Computed values

[MACE-MPA-0 (machine-learned potential)] tetragonal Co4Cu5 intermetallic [I4/mmm, #139]: shear modulus (VRH average) = 66.82 GPa, Hill Young's modulus E_H = 175.0 GPa, elastic stiffness c11 = 263.4 GPa, elastic stiffness c12 = 69.10 GPa, elastic stiffness c13 = 127.9 GPa, elastic stiffness c33 = 202.0 GPa
[DFT-LDA] trigonal Cd2Mg2SSe3 [P3m1, #156]: θ_D^el = 216.9 K